Computed values

We ran DFT (PBEsol) on Co8NiAg in P3m1 (+2% equibiaxial strain in (11-20)) and found that its lattice strain Δd/d0 of the (11-20) planes is -1.386 %.

We ran DFT (r2SCAN) on Mg2YAsO6 in R3 and found that its average electron effective mass is 0.52 m0.

When wolframite-type NiMoO4 in P2/c is calculated with PBEsol+DMFT, the largest screened d-shell local moment in the paramagnetic phase is 1.812 μB and the maximum instantaneous local moment of a d shell is 1.871 μB.

We ran r2SCAN+rVV10 on SnAs4Se7 in P-3m1 (+1.2% [11-20] uniaxial strain) and found that its lattice parameter a is 3.842 angstrom, its cell length c is 22.05 angstrom, its theoretical density is 5.679 g/cc, its mean nearest-neighbour (NN) spacing is 2.697 angstrom, its minimum first-shell distance around As is 2.609 angstrom and its longest As bond length in the first coordination shell is 2.845 angstrom.

We ran SevenNet-0 (machine-learned potential) on Cu2BiAlSe4 in I-42m (remark: without LO-TO splitting) and found that its highest optical phonon frequency at Γ is 336 cm-1.

We ran PET-OMat-S (machine-learned potential) on Cu2HPSe4 in P1 and found that its volume per atom is 20 Å³/atom.

When Co2NiIr2Al5 in P-1 (P-1 ordering) is calculated with HSEsol, the computed electronic band gap is 0.0 eV.

When GdPd2Al3 in P6/mmm is calculated with DFT (r2SCAN), the total magnetic moment per atom is 1.2 μB/atom.

We ran r2SCAN+SOC on LaIn2 in P6/mmm (using the GdIn2 cell parameters) and found that its density of electronic states g(E) within roughly 0.2 eV on either side of the Fermi level is 0.584 states/eV per atom.

We ran hybrid DFT (HSE06) on chalcopyrite copper aluminum disulfide in I-42d (shear strain of +2.25% between the [100] and [001] directions) and found that its mean nearest-neighbour (NN) spacing is 2.273 angstrom, its minimum first-shell distance around S is 2.253 angstrom and its longest S bond length in the first coordination shell is 2.331 angstrom.

We ran DFT (r2SCAN) on Fe5Ga in P4/mmm and found that its volume per atom is 12 Å³/atom.

When Au3AgIn3Sb2 in I-4m2 (-1% equibiaxial strain in (110)) is calculated with DFT (PBEsol), the volume per atom is 23 Å³/atom.